Pb2BiLiO6 (space group P4/mmm) was studied in SevenNet-l3i5 (machine-learned potential), where its volume equals 15.4 Å³/atom.
In2BAs3 (space group P3m1) was studied in GGA-PBE, where its density equals 5.300 g/cm³, its mean distance to the nearest neighbour equals 2.388 Å, its lattice constant a equals 4.068 Å, its lattice constant c equals 10.17 Å and its mean distance from the B site to its 4 nearest neighbours equals 2.337 Å.
NbTaCN (space group P3m1) was studied in revPBE, where its formation energy equals -0.41 eV/atom.
Within MACE-MPA-0 (machine-learned potential), ordered Ta0.5Nb0.5N (space group P-3m1) is found to have a bulk modulus of 342 GPa.
Within GGA-PBE, HfTaCN (space group P3m1) is found to have a density of 13.92 g/cm³, a mean distance to the nearest neighbour of 2.236 Å, a lattice constant a of 3.123 Å, a lattice constant c of 5.445 Å and a mean distance from the Ta site to its 6 nearest neighbours of 2.236 Å.
Within PBE+D3(BJ), SbVAs2F2 (space group P-6m2) (-4.5% biaxial strain in the (0001) plane, other dimensions held) is found to have a density of states within about 0.2 eV of the Fermi level of 0.430 states/eV per atom, an energy relative to the unstrained cell of 49.92 meV/atom and a mean in-plane stress, positive in tension of -11.24 GPa.
Al2Ga2PAs3 (space group P-4m2) (biaxial ε∥ = -0.5%, (001) plane) was studied in r2SCAN meta-GGA, where its strain normal to the (001) plane equals 0.442 %.
Within DFT-LDA, BiSb3Te6 (space group R3m) (biaxially strained by +1% in the (0001) plane, cell otherwise fixed) is found to have an energy relative to the unstrained cell of 2.213 meV/atom and a mean in-plane stress, positive in tension of 1.101 GPa.
Within Stillinger-Weber (force field), ordered CdS0.6Se0.4 (space group R3m) (biaxial ε∥ = -1%, (11-20) plane) is found to have a volume of 25.6 Å³/atom.
PbZrBa2O6 (space group P4/mmm) was studied in SevenNet-l3i5 (machine-learned potential) (remark: without LO-TO splitting), where its highest zone-center phonon equals 641 cm-1.
Ni2RuSi6 (space group P-3m1) was studied in PET-OMat-S (machine-learned potential), where its formation energy equals -0.35 eV/atom.
Y2Tl2S3O (space group Pm) (biaxial ε∥ = +2%, (001) plane) was studied in GGA-PBEsol, where its lattice constant a equals 6.762 Å, its lattice constant b equals 3.880 Å, its lattice constant c equals 7.719 Å, its density equals 6.004 g/cm³, its mean distance to the nearest neighbour equals 2.614 Å and its shortest distance from Y to its first shell of neighbours equals 2.180 Å.
Within DFT-LDA, Pt3NbSe8 (space group P2/m) is found to have a volume of 20.7 Å³/atom.
ordered In0.5Sc0.5N (space group P3m1) was studied in PW91, where its volume equals 15.4 Å³/atom.
AlIn2As2Sb (space group P3m1) (at p = 6 GPa) was studied in GGA-PBE, where its volume equals 26.8 Å³/atom.
Within r2SCAN meta-GGA, ScAlN2 (space group P3m1) (at 10 GPa) is found to have a volume of 11.1 Å³/atom.